DFT results

α-cristobalite SiO2(101) with 4.9 single silanols per nm², band of the O-H stretch of weakly hydrogen-bonded OH bonded to Si (the lower in wavenumber of 2 such; 2 modes per cell) at the reacting site before the step O-HfCl3* + Me2NNH2 → O-HfCl2(NHNMe2)* + HCl (earlier: HfCl4 binds at O-H and loses Cl as HCl), 1.6 nm² cell | r2SCAN+rVV10 | d_avg of the bonds involved in the stretching mode: 0.968 Å | Cartesian IFC between the bonded atoms in the bond direction: 47.5 eV/Å² | H···O hydrogen bond distance: 2.36 Å
dimerized Si(100)-(2×1) slab with one Si–OH and one Si–H bond per dimer (all Si–OH on the same side of the row), band of the Hf-O stretch of O bonded to Hf and Si (mixed with the motion of the slab's own bonds; Si-O stretch of O bonded to Hf and Si; one mode per cell) at the reacting site after the step O-H* + Hf(NEtMe)4 → O-Hf(NEtMe)3* + HNEtMe, cell area 1.2 nm² | rev-vdW-DF2 (remark: the product may have lower forms) | d_avg of the bonds involved in the stretching mode: 1.970 Å
OH-terminated amorphous InGaZnO4 (6.9 OH nm⁻²), band of the symmetric C-H stretch of CH2 bonded to C and N (2 modes per cell) at the reacting site before the step O-SiH2(NEt2)* + H2O → O-SiH2(OH)* + HNEt2 (earlier: SiH2(NEt2)2 binds at O-H and loses NEt2 as HNEt2), cell area 1.2 nm² | GGA-PBEsol (remark: one small patch, and a learned potential made the glass) | d_avg of the bonds involved in the stretching mode: 1.108 Å
β-Si3N4(0001) surface terminated with 6.0 NH2 and 6.0 NH per nm², band of the N-H stretch of hydrogen-bonded NH2 bonded to Hf and Si (one mode per cell) at the reacting site after the step N-HfCl2(NH2)* + NH3 → N-HfCl(NH2)2* + HCl (earlier: HfCl4 binds at N-H and loses Cl as HCl, then NH3 replaces the grafted group's Cl with NH2, releasing HCl), cell area 1.5 nm² | GGA-PBEsol (remark: the product may have lower forms) | d_avg of the bonds involved in the stretching mode: 1.056 Å